| Crystal | Symmetry | Case | Method | Remark | Result |
|---|---|---|---|---|---|
| tetragonal BaIr2B2 | I4/mmm | (1 0 1) facet, 11.1-Å-thick slab | DFT-r2SCAN | - | N(E) within ~0.2 eV of EF 0.420 states/eV per atom |
| orthorhombic Nb2B3 | Cmcm | (0 0 1) facet, 4.7-Å-thick slab | vdW-DF-C09 | doubtful | N(E) within ~0.2 eV of EF 0.420 states/eV per atom |
| Hf3GaN | Cmcm | (110) surface, 9.5 Å film | DFT-PBEsol | - | N(E) within ~0.2 eV of EF 0.771 states/eV per atom |
| MnFe2Al3 | P4/mmm | (101) surface, 5.4 Å film | PBEsol+SOC | - | N(E) within ~0.2 eV of EF 1.042 states/eV per atom; maximum site-projected spin moment 2.595 μB; highest atom-resolved orbital moment mL in absolute value 0.079 μB |
| orthorhombic MgSc6Cu5 | Cmmm | (0 1 0) facet, 20.8-Å-thick slab | DFT-PBEsol | - | N(E) within ~0.2 eV of EF 0.778 states/eV per atom |
| orthorhombic Nb5Te | Cmmm | (0 1 0) facet, 13.7-Å-thick slab | DFT-r2SCAN | - | N(E) within ~0.2 eV of EF 0.876 states/eV per atom |
| rhombohedral BaCuZn2 | R3m | (11-20) facet, 8.6-Å-thick slab | HLE17 | - | N(E) within ~0.2 eV of EF 0.690 states/eV per atom |
| monoclinic Ni4ZnAl | C2/m | (1 0 0) facet, 15.3-Å-thick slab | DFT-HSE06 | - | N(E) within ~0.2 eV of EF 0.455 states/eV per atom |
| orthorhombic Ti4In | Immm | - | DFT (LDA) | - | N(E) within ~0.2 eV of EF 1.244 states/eV per atom |
| ZrNi2In5 | I4/mmm | (100) surface, 4.3 Å film | DFT-HSE06 | - | N(E) within ~0.2 eV of EF 0.645 states/eV per atom |
| tetragonal Mg4Ag3 | I4/mmm | - | HISS | - | N(E) within ~0.2 eV of EF 0.234 states/eV per atom |
| FeCoSn4 | I422 | - | DFT (LDA) | - | N(E) within ~0.2 eV of EF 0.764 states/eV per atom; spin polarization near EF -37.03 %; maximum site-projected spin moment 1.678 μB |
| rhombohedral Hf3ZrCN2 | R3m | - | DFT-r2SCAN | - | N(E) within ~0.2 eV of EF 0.533 states/eV per atom |
| tetragonal BaAuZn2Si | I4mm | - | TASK | - | N(E) within ~0.2 eV of EF 0.320 states/eV per atom |
| tetragonal CaNi4Sb2 | I4/mcm | (1 0 1) facet, 13.5-Å-thick slab | DFT-HSE06 | - | N(E) within ~0.2 eV of EF 0.460 states/eV per atom |
| MgRh2Zn2 | P4/mbm | (100) surface, 6.9 Å film | r²SCAN+SOC | - | N(E) within ~0.2 eV of EF 0.464 states/eV per atom |